When dangling bond on a silicon atom with two Si and one O nearest neighbors, in the vicinity of the Al2O3/Si(001) interface (0.6 Å into the Si from interface 1, the upper (001) face of Si against Al2O3, total charge 0, reaction: Si• + HCl → Si-Cl + H) is calculated with hybrid DFT (HSE06) (remark: one path at one site in one model; the released atom ends up bonded, not free; the products have a lower arrangement; not checked against measurements), the energy of reaction (final minus initial state) is -0.72 eV.
When In-site Mo (MoIn) in bixbyite In2O3 (Ia-3, No. 206) (on the In site with 6 O neighbours at a mean 2.19 Å, net spin 0 μB at charge +3 and 1 μB at charge +2) is calculated with DD-r2SCAN (remark: the host also self-traps holes; such values missed their lab check), the photon energy of vertical emission on hole capture at charge +2, if radiative is 1.00 eV and the vertical excitation energy from the VBM to the defect level, initial charge state +3 is 2.88 eV.
When the gas-phase dissociation MeNH2 → NHMe + H (parent molecule: methylamine) is calculated with r2SCAN-D4//ωB97X-D3(BJ) (remark: not checked against measurements), the BDE at 0 K is 3.97 eV.
We ran DFT (r2SCAN) on interstitial Ru in amorphous Ta2O5 (charge +2, Fermi level at mid-gap, mean over cells' lowest sites) (remark: not checked against measurements; a learned potential made the glass) and found that its heat of solution relative to bulk Ru is 1.13 eV and its insertion energy relative to an isolated Ru atom is -5.15 eV.
We ran LDA on r2SCAN+rVV10 geometries on the 180° polarization domain wall on (31-40) in wurtzite-structure MgSe (an IDB* with a kink every 3½ cells, whose step moves those kinks, at +3% biaxial strain across the polar axis) (remark: not checked against measurements) and found that its domain wall energy density is 65.8 mJ/m² and its domain-wall migration barrier per unit area is 28.7 mJ/m².
When an interstitial Cu atom (Cu(i)) in alpha-Al2O3 (R-3c, No. 167) (charge +1) is calculated with r2SCAN + T-matrix (remark: not checked against measurements; the defect's scattering is probably a little low; a weak resonance can come from the cell's size; rough, as an atom is too loosely held to be harmonic), the resonance frequency for phonon scattering is 1.8 THz.
When wurtzite ZnO with indium substituted on 12.5% of cation sites and a compensating cation-vacancy concentration of 6.25% of cation sites (stress-free, one quasi-random Zn39In6O48 cell) is calculated with DFT (r2SCAN) (remark: the same calculation in HSE06 missed its lab check), the calculated Eg (counting any defect levels) is 1.00 eV.
When Al-site C (CAl) in zinc-blende AlP (charge +1, no free-carrier scattering, 1e20 defects/cm³) is calculated with PBEsol (partly with r2SCAN force constants) + T-matrix and Boltzmann transport (remark: the same calculation in r2SCAN missed its lab check on dopants that give free carriers; the defect's scattering is probably a little low), the decrease in the lattice contribution to the thermal conductivity at 300 K is 34 % and the additional thermal resistivity at 300 K is 6.4 m K/kW.
When vacancy-mediated migration of Fe in Mo (Im-3m, No. 229) (on Mo's site, paired with a vacancy of Mo) is calculated with optB86b-vdW on r2SCAN geometries (remark: the same calculation in r2SCAN missed its lab check on differences between solutes), the activation energy of diffusion with equilibrium vacancies is 3.88 eV and the Q at fixed vacancy concentration is 0.98 eV.
We ran rev-vdW-DF2 on the surface reaction AlH(CH3)2Cl(a) → AlH(CH3)Cl(a) + CH3(a) over Al-terminated TiAl(110) (γ phase) (remark: this method missed its lab check; a bond is so stretched that an adsorbate may be little more than its pieces; a lower path, on which other bonds change too, may exist; further bonds break past the saddle) and found that its transition-state energy relative to the adsorbed reactant is 0.30 eV.
When the reaction [C4H9S]* + Ru(tmm)(CO)3 → [C4H9S]Ru(tmm)(CO)2* + CO (Ru(tmm)(CO)3 = tricarbonyl(trimethylenemethane)ruthenium) at a full inhibitor layer of butanethiol (bound by BuSH → C4H9S* + ½ H2; 6.1 per nm²) on clean copper (111) surface (1.48 nm² cell, gas at 10 Pa) is calculated with transition-state theory on optB88-vdW//r2SCAN+rVV10 (remark: not checked against measurements; from a constrained structure, not a true saddle; the final products' energy is unknown; with estimated vibrations), the log10 of net reaction events per site per second at 150 °C, disregarding competing reactions is -85.5, the log10 of net reaction events per site per second at 250 °C, disregarding competing reactions is -69.3 and the log10 of net reaction events per site per second at 350 °C, disregarding competing reactions is -58.2.
When CaF2 (Fm-3m, No. 225) (fluorite-type structure, in shear on (001) along [110], other stresses relaxed) is calculated with RPBE (remark: the same calculation in r2SCAN missed its lab check; in r2SCAN an instability sets in before the peak), the τ_ideal (true shear stress, first peak) is 2.96 GPa.
When the gas-phase dissociative ionization e⁻ + BCl2(NHMe) → BCl(NHMe) + Cl⁺ + 2 e⁻ is calculated with CCSD(T)//ωB97X-D3(BJ) (remark: not checked against measurements), the thermochemical reaction threshold ΔE(0 K) is 18.06 eV.
When the gas-phase reaction SiMe2(OMe)2 + HF → SiMeF(OMe)2 + CH4 is calculated with r2SCAN-D4//PBE0-D3(BJ) (remark: not checked against measurements; the barrier from the reactants' complex may be much higher), the ΔH^‡ at 298 K for one step, referenced to isolated reactants is 109.4 kJ mol⁻¹.
When the reaction C6H6* → cyclo[CCHCHCHCHCH]* + H* on Si-terminated C49-TiSi2(021) (axes a < c < b) is calculated with rev-vdW-DF2, the C-H bond length in the transition state (breaking bond) is 1.54 Å, the magnitude of the TS imaginary frequency with the slab atoms held fixed is 1031 cm-1, the net Bader charge of the adsorbate at the transition state is -0.64 e and the ZPE correction to the forward barrier is -0.18 eV.
We ran transition-state theory on r2SCAN+rVV10 on the reaction Ru(tmm)(CO)3 → Ru(tmm)(CO)2* + CO* (Ru(tmm)(CO)3 = tricarbonyl(trimethylenemethane)ruthenium) at a full inhibitor layer of butanethiol (bound by BuSH → C4H9S* + ½ H2; 5.7 per nm²) on bare Ru(0001) (1.57 nm² cell, gas at 10 Pa) (remark: not checked against measurements; from a constrained structure, not a true saddle; the final products' energy is unknown; the inhibitors move aside, over an unknown barrier; the top may be a constrained point on the way into the layer; with estimated vibrations) and found that its log10 of net reaction events per site per second at 150 °C, disregarding competing reactions is -46.6, its log10 of net reaction events per site per second at 250 °C, disregarding competing reactions is -38.0 and its log10 of net reaction events per site per second at 350 °C, disregarding competing reactions is -32.0.
We ran r2SCAN+rVV10 on a free-standing (110) film of 3 cation layers cut from rock salt (Fm-3m) AlN (bare) (remark: this method missed its lab check) and found that its interlayer relaxation between cation layers 1 and 2 relative to the bulk (numbered from the surface, averaged over both faces) is -5.9 %.
We ran r2SCAN+rVV10 on wurtzite AlN with Ge on 12.5% of the cation sites and compensating vacancies on 4.17% of the cation sites (stress-free, one quasi-random Al40Ge6N48 cell, single domain) and found that its clamped-ion piezoelectric constant e33 is -0.45 C m⁻², its e33, ionic part is 1.91 C m⁻² and its clamped-ion elastic constant C33 is 471 GPa.
We ran r2SCAN+rVV10 on the band of the O-H stretch of hydrogen-bonded OH bonded to Si (one mode per cell) on amorphous SiO2 with 2.1 OSiMe3 and 2.1 OH per nm² (1.5 nm² cell) (remark: such values missed their lab check in r2SCAN+rVV10; one small patch, and a learned potential made the glass; rough for a hydrogen-bonded group) and found that its Morse-corrected vibrational frequency is 3274 cm-1.
We ran ωB97M-V//ωB97X-D3(BJ) on dissociative electron attachment to gas-phase HfCl2(NH2) producing HfCl2⁻ and NH2 (remark: not checked against measurements) and found that its thermochemical reaction threshold ΔE(0 K) is 3.17 eV.
We ran r2SCAN on HSE06 geometries on Ga-site Na (NaGa) in GaN (charge 0, spin 1, about Cs symmetry, nucleus: Ga with 4 N at 1.93 to 1.94 Å, 1.94 Å from the atom with the most spin, mean of 2 alike, the higher in isotropic coupling's size of 2 such) (remark: the isotropic part lacks core polarization; in a test radical the isotropic part was over 25% off the all-electron value) and found that its Fermi contact term for ⁶⁹Ga is -50.6 MHz and its ⁶⁹Ga anisotropic hyperfine parameter b (A∥ = a + 2b) is 0.78 MHz.
We ran DFT-PBEsol on Pca2_1 ZrO2:(Y,Gd) with 6.25% Y and 6.25% Gd on the cation sublattice and 3.12% charge-compensating V_O on the O sublattice (stress-free, one quasi-random Zr28Y2Gd2O62 cell) (remark: not checked against measurements; a more distorted form of the stress-free polar phase is lower; 4f levels left out) and found that its calculated Eg (counting any defect levels) is 3.48 eV.
We ran hybrid DFT (HSE06) on migration of the B interstitial in 4H-CSi (path: the lowest for long-range travel within one plane, charge +3) (remark: a rival form or path lies close; not checked against measurements) and found that its migration volume (positive if pressure raises the barrier) is 3.8 Å3, its ∂Em/∂ε_biax in the (001) plane, tensile strain positive is -60 meV/%, its lower limit over orientations of the slope of hopping barrier versus tensile strain, uniaxial loading along [100] is -51 meV/% and its max. dE_m/dε over orientations (uniaxial stress ∥ [100], tensile ε > 0) is 32 meV/%.
When the CTB on (111) in AuCu3 (Pm-3m, No. 221) (under 2% compressive biaxial strain in the plane) is calculated with RPBE on r2SCAN geometries (remark: not checked against measurements), the planar fault energy is 16.3 mJ/m².
When the gas-phase reaction Ru(C2Me2)(CO)4 → Ru(C2Me2)(CO)3 + CO (C2Me2: 2-butyne) is calculated with ωB97M-V//PBE0-D3(BJ) (remark: this method missed its lab check), the bond dissociation enthalpy, ΔH_298 is 87.1 kJ mol⁻¹, the reaction free energy at 298 K and 1 bar is 39 kJ mol⁻¹, the reaction free energy at 500 K and 1 bar is 7 kJ mol⁻¹ and the reaction free energy at 700 K and 1 bar is -24 kJ mol⁻¹.
We ran PBE0-D3(BJ)//ωB97X-D3(BJ) on the gas-phase dissociative ionization e⁻ + InMe2(StBu) → InMe(StBu) + CH3⁺ + 2 e⁻ (remark: not checked against measurements) and found that its thermochemical reaction threshold ΔE(0 K) is 12.53 eV.
When a Ga atom (with a share of the trapped electrons; neighbours O at 1.87, 1.87 and 1.91 Å; nearest metal In at 2.67 Å; 1.76 Å from the defect) at an O vacancy (charge 0; the missing O was bonded to 1 In, 2 Ga and 1 Zn; nearest metals In at 1.4 Å, Ga at 1.8 Å, Zn at 2.5 Å, Ga at 2.5 Å and Ga at 3.5 Å) in amorphous In-Ga-Zn-O (In:Ga:Zn = 1:2:1) is calculated with HSE06 on r2SCAN geometries (remark: such values missed their lab check; a learned potential made the glass), the NQCC C_Q for Ga-71 is 13.9 MHz and the EFG asymmetry parameter η is 0.67.
When an N atom (bonded to H, C and Si, and to Si of the surface) of intact adsorbed SiH2(NHtBu)2 on clean Si-Co-Si trilayer-terminated CoSi2(111) (coverage 0.91 per nm²) is calculated with PBEsol ΔSCF on r2SCAN+rVV10 geometries (remark: not checked against measurements; at best metastable, as a reacted form is lower), the core-level N 1s binding-energy shift (relative to N bonded to H, C and Si in gaseous SiH2(NHtBu)2, after adding the adsorbate-free surface's work function) is 0.78 eV.
We ran LAK on r2SCAN geometries on an In atom (neighbours O at 2.06, 2.10, 2.31 and 2.32 Å; H at 1.72 Å; nearest metal Zn at 3.08 Å; 1.72 Å from the defect) at an O vacancy holding one H (charge +1; as H on metal; the missing O was bonded to 2 In and 2 Zn; nearest metals In at 1.9 Å, Zn at 2.5 Å, In at 2.6 Å, Zn at 3.0 Å and Zn at 3.4 Å) in amorphous In-Ga-Zn oxide (In:Ga:Zn = 1:1:2) (remark: such values missed their lab check, which had only other elements; a learned potential made the glass; the sign means little, as η is near 1) and found that its ¹¹⁵In quadrupolar coupling constant C_Q is -369 MHz and its EFG asymmetry parameter η is 0.92.
When Sn on In's site next to a vacancy of In in InGaZnO4 (P2/m) (Ga and Zn ordered in rows, charge -1, spin 1/2, on the In site with 6 O at a mean 2.19 Å and the In site with 6 O at a mean 2.19 Å, about C1 symmetry, nucleus: Zn with 5 O at 1.97 to 2.20 Å, 2.02 Å from the atom with the most spin) is calculated with hybrid DFT (HSE06) (remark: the isotropic part lacks core polarization), the ⁶⁷Zn isotropic hyperfine interaction A_iso is -17.5 MHz and the axial hyperfine parameter b(⁶⁷Zn) (where A∥ = a + 2b) is 1.92 MHz.
We ran r2SCAN + Landauer transport on the Σ5 (001) twist grain boundary in bcc W (remark: this method missed its lab check; may not be converged) and found that its RA is 2.01 fΩ m², its average reflection probability R is 64.0 % and its area-normalized Landauer conductance is 0.3180 ×10¹⁵ S/m².
When the gas-phase reaction SbCl3(SMe2) → SbCl3 + Me2S is calculated with a collision-limit estimate on CCSD(T)//PBE0-D3(BJ) (remark: not checked against measurements; at the collision or kT/h limit), the log10 of the upper limit to the high-pressure-limit rate constant (s⁻¹) at 200 °C is 13.0.